Compound, Case, Theory, Remark, "E_c,int from the path's maximum slope, forward direction [MV/cm]", "Theoretical intrinsic coercivity from the steepest slope of the polarization-reversal path, backward [MV/cm]"
"wurtzite AlN alloyed with Ca and Hf at 16.7% and 16.7% of the cation sites, respectively", "-2% biaxially strained (0001) film, disorder represented by a single Al₃₂Ca₈Hf₈N₄₈ SQS, concerted polarization flip through the flat-layered hexagonal structure", r²SCAN+rVV10, this method missed its lab check; real films switch at far lower fields, 36.2, 36.5
Pca2₁ HfO₂ with 6.25% Sc on cation sites and 3.12% H on anion sites, "fully relaxed, one Hf₃₀Sc₂O₆₂H₂ SQS, uniform switching through the tetragonal P4_2/nmc structure", DFT-r2SCAN, the same calculation in r2SCAN+rVV10 missed its lab check; real films switch at far lower fields, 17.9, 16.9
polar orthorhombic ZrO₂ (space group Pca2_1) with 3.12% of the cations replaced by Si and 3.12% by Sn, "fully relaxed, one Zr₃₀SiSnO₆₄ SQS, uniform switching through the tetragonal P4_2/nmc structure", DFT (LDA), the same calculation in r2SCAN+rVV10 missed its lab check; real films switch at far lower fields, 9.9, 10.2
polar orthorhombic (Pca21) ZrO2 with Ga on 6.25% of the cation sites and compensating vacancies on 1.56% of the O sites, "(001) film at 0% biaxial strain, one quasi-random Zr30Ga2O63 cell, uniform polarization reversal with oxygen crossing the cation planes, through Pbcm", DFT-r2SCAN, the same calculation in r2SCAN+rVV10 missed its lab check; real films switch at far lower fields, 15.9, 13.4
wurtzite AlN alloyed with Y at 33.3% of the cation sites, "-2% biaxially strained (0001) film, disorder represented by a single Al₃₂Y₁₆N₄₈ SQS, concerted polarization flip through the flat-layered hexagonal structure", r²SCAN+rVV10, this method missed its lab check; real films switch at far lower fields, 39.5, 39.3
ferroelectric orthorhombic HfO₂ (space group Pca21) with 3.12% of the anion sites occupied by N and 3.12% by F, "polarization flipped uniformly in a stress-free Hf₃₂O₆₀N₂F₂ cell, Pbcm route with oxygen moving to the other side of the cation planes", r²SCAN+rVV10, this method missed its lab check; real films switch at far lower fields, 19.9, 19.1
S-substituted polar orthorhombic HfO₂ (Pca2_1) with S on 6.25% of the anion sites, "σ = 0, Hf₃₂O₆₀S₄ cell, uniform +P → tetragonal → −P switching", DFT-PBEsol, the same calculation in r2SCAN+rVV10 missed its lab check; the tetragonal structure is distorted; real films switch at far lower fields, 18.0, 18.0
polar orthorhombic (Pca21) HfO2 with Ti on 12.5% of the cation sites, "(111) film at 0% biaxial strain, one quasi-random Hf28Ti4O64 cell, uniform polarization reversal with oxygen crossing the cation planes, through Pbcm", DFT (LDA), the same calculation in r2SCAN+rVV10 missed its lab check; real films switch at far lower fields, 16.7, 17.2
polar Pca2₁ HfO₂ containing Pr on 6.25% of cation sites together with compensating O-site vacancies on 1.56% of O sites, "fully relaxed, one Hf₃₀Pr₂O₆₃ SQS, uniform shift-across (SA) switching path through Pbcm, O passing through the cation planes", DFT (LDA), the same calculation in r2SCAN+rVV10 missed its lab check; real films switch at far lower fields, 19.0, 18.4
"wurtzite GaN alloyed with Zn and Ge at 4.17% and 4.17% of the cation sites, respectively", "σ = 0, Ga₄₄Zn₂Ge₂N₄₈ SQS (one configuration), homogeneous P reversal, wurtzite → h-BN-like → inverted wurtzite", r²SCAN+rVV10, this method missed its lab check; real films switch at far lower fields, 40.5, 40.8
polar orthorhombic (Pca21) HfO2 with N on 1.56% of the anion sites and F on 1.56% of the anion sites, "stress-free, Hf32O62NF cell, uniform polarization reversal with oxygen crossing the cation planes, through Pbcm", DFT-PBEsol, the same calculation in r2SCAN+rVV10 missed its lab check; real films switch at far lower fields, 21.0, 20.8
polar Pca2₁ Hf₀.₅Zr₀.₅O₂ containing Ba on 3.12% of cation sites together with compensating O-site vacancies on 1.56% of O sites, "(111) film with ε_xx = ε_yy = -2% in the film plane, one Zr₁₆Hf₁₅BaO₆₃ SQS supercell, homogeneous reversal via space group Pbcm, O atoms traversing the cation planes", DFT-PBEsol, the same calculation in r2SCAN+rVV10 missed its lab check; real films switch at far lower fields, 16.6, 19.2
polar orthorhombic (Pca21) ZrO2 with La on 3.12% of the cation sites and H on 1.56% of the anion sites, "stress-free, one quasi-random Zr31LaO63H cell, uniform polarization reversal through the tetragonal structure", DFT (LDA), the same calculation in r2SCAN+rVV10 missed its lab check; real films switch at far lower fields, 9.7, 9.0
wurtzite GaN alloyed with Gd at 33.3% of the cation sites, "-1% biaxially strained (0001) film, disorder represented by a single Ga₃₂Gd₁₆N₄₈ SQS, concerted polarization flip through the flat-layered hexagonal structure", r²SCAN+rVV10, this method missed its lab check; real films switch at far lower fields, 32.9, 34.8
wurtzite BeO alloyed with Mg at 4.17% of the cation sites, "σ = 0, Be₄₆Mg₂O₄₈ SQS (one configuration), homogeneous P reversal, wurtzite → h-BN-like → inverted wurtzite", r²SCAN+rVV10, this method missed its lab check; real films switch at far lower fields, 50.0, 50.3
polar orthorhombic HfO₂ (space group Pca2_1) with 9.38% of the cations replaced by Sc and 9.38% by V, "fully relaxed, one Hf₂₆Sc₃V₃O₆₄ SQS, uniform shift-across (SA) switching path through Pbcm, O passing through the cation planes", DFT (LDA), the same calculation in r2SCAN+rVV10 missed its lab check; real films switch at far lower fields, 15.0, 11.0
Ge-doped wurtzite Zn₀.₆₇Mg₀.₃₃O with Ge on 4.17% of cation sites and charge-compensating vacancies on 4.17% of cation sites, "σ = 0, Zn₂₈Mg₁₆Ge₂O₄₈ SQS (one configuration), homogeneous P reversal, wurtzite → h-BN-like → inverted wurtzite", r²SCAN+rVV10, this method missed its lab check; real films switch at far lower fields, 7.8, 7.6
wurtzite Al0.67Sc0.33N with Ti on 8.33% of the cation sites and C on 8.33% of the anion sites, "stress-free, one quasi-random Al28Sc16Ti4C4N44 cell, uniform polarization reversal through the layered hexagonal structure", DFT-PBEsol, the same calculation in r2SCAN+rVV10 missed its lab check; real films switch at far lower fields, 6.1, 3.1
polar orthorhombic (Pca21) ZrO2 with Mg on 6.25% of the cation sites and Mo on 6.25% of the cation sites, "stress-free, one quasi-random Zr28Mg2Mo2O64 cell, uniform polarization reversal with the polar and spacer layers swapping roles", r²SCAN+rVV10, this method missed its lab check; another path to the same state is lower; real films switch at far lower fields, 11.4, 8.1
"wurtzite AlN alloyed with Li and Si at 8.33% and 16.7% of the cation sites, respectively", "σ = 0, Al₃₆Si₈Li₄N₄₈ SQS (one configuration), homogeneous P reversal, wurtzite → h-BN-like → inverted wurtzite", DFT (LDA), the same calculation in r2SCAN+rVV10 missed its lab check; real films switch at far lower fields, 30.7, 29.9
"wurtzite AlN alloyed with Be and Ge at 16.7% and 16.7% of the cation sites, respectively", "σ = 0, Al₃₂Be₈Ge₈N₄₈ SQS (one configuration), homogeneous P reversal, wurtzite → h-BN-like → inverted wurtzite", DFT-PBEsol, the same calculation in r2SCAN+rVV10 missed its lab check; real films switch at far lower fields, 31.2, 31.2
polar Pca2₁ HfO₂ containing Y on 6.25% of cation sites together with compensating O-site vacancies on 1.56% of O sites, "(001) film with ε_xx = ε_yy = 0% in the film plane, one Hf₃₀Y₂O₆₃ SQS supercell, homogeneous reversal via space group Pbcm, O atoms traversing the cation planes", r²SCAN+rVV10, this method missed its lab check; real films switch at far lower fields, 18.8, 18.3
polar orthorhombic ZrO₂ with Ti substituting for 12.5% of the cations, "(111) thin film, in-plane biaxial strain -2%, one Zr₂₈Ti₄O₆₄ quasirandom supercell, homogeneous ferroelectric switching along the polar/spacer layer-exchange path", DFT-PBEsol, the same calculation in r2SCAN+rVV10 missed its lab check; real films switch at far lower fields, 7.8, 6.5
"wurtzite Al₀.₇₅Sc₀.₂₅N alloyed with Ca and Ti at 8.33% and 8.33% of the cation sites, respectively", "σ = 0, Al₂₈Sc₁₂Ti₄Ca₄N₄₈ SQS (one configuration), homogeneous P reversal, wurtzite → h-BN-like → inverted wurtzite", r²SCAN+rVV10, this method missed its lab check; real films switch at far lower fields, 12.6, 10.5
polar orthorhombic (Pca21) ZrO2 with Y on 3.12% of the cation sites and V on 3.12% of the cation sites, "stress-free, one quasi-random Zr30YVO64 cell, uniform polarization reversal with oxygen crossing the cation planes, through Pbcm", DFT-PBEsol, the same calculation in r2SCAN+rVV10 missed its lab check; real films switch at far lower fields, 13.1, 12.5
polar Pca2₁ ZrO₂ containing Er on 6.25% of cation sites together with compensating O-site vacancies on 1.56% of O sites, "(111) film with ε_xx = ε_yy = 0% in the film plane, one Zr₃₀Er₂O₆₃ SQS supercell, homogeneous reversal via space group Pbcm, O atoms traversing the cation planes", DFT-PBEsol, the same calculation in r2SCAN+rVV10 missed its lab check; real films switch at far lower fields, 16.4, 15.0
polar orthorhombic (Pca21) Hf0.25Zr0.75O2 with Gd on 6.25% of the cation sites and compensating vacancies on 1.56% of the O sites, "stress-free, one quasi-random Zr23Hf7Gd2O63 cell, uniform polarization reversal through the tetragonal structure", DFT (LDA), the same calculation in r2SCAN+rVV10 missed its lab check; real films switch at far lower fields, 8.0, 7.0
HfO₂ in the polar orthorhombic Pca2_1 structure with La replacing 6.25% of the cations and O vacancies on 1.56% (compensating) and 1.56% (uncompensated) of the O sites, "fully relaxed, one Hf₃₀La₂O₆₂ SQS, uniform shift-across (SA) switching path through Pbcm, O passing through the cation planes", r²SCAN+rVV10, this method missed its lab check; an electronic state is unsure; real films switch at far lower fields, 17.7, 18.2
Pca2₁ ZrO₂ with 3.12% Al on cation sites and 1.56% Cl on anion sites, "all stresses relaxed to zero, one SQS model Zr₃₁AlO₆₃Cl, homogeneous (not domain-wall) switching with polar and spacer layers swapped", DFT-PBEsol, the same calculation in r2SCAN+rVV10 missed its lab check; real films switch at far lower fields, 9.5, 5.2
polar orthorhombic (Pca21) Hf0.5Zr0.5O2 with Sc on 3.12% of the cation sites and F on 1.56% of the anion sites, "stress-free, one quasi-random Zr16Hf15ScO63F cell, uniform polarization reversal with the polar and spacer layers swapping roles", DFT-PBEsol, the same calculation in r2SCAN+rVV10 missed its lab check; another path to the same state is lower; real films switch at far lower fields, 17.0, 15.0
polar orthorhombic (Pca21) Hf0.5Zr0.5O2 with Mg on 6.25% of the cation sites and compensating vacancies on 3.12% of the O sites, "(001) film at +2% biaxial strain, one quasi-random Hf15Zr15Mg2O62 cell, uniform polarization reversal with oxygen crossing the cation planes, through Pbcm", r²SCAN+rVV10, this method missed its lab check; real films switch at far lower fields, 25.0, 12.3
"La,Sc-codoped polar orthorhombic (Pca2_1) ZrO₂ with La on 3.12% and Sc on 3.12% of the cation sites and compensating vacancies on 1.56% of the O sites", "fully relaxed, one Zr₃₀LaScO₆₃ SQS, uniform switching through the tetragonal P4_2/nmc structure", r²SCAN+rVV10, this method missed its lab check; real films switch at far lower fields, 8.6, 4.6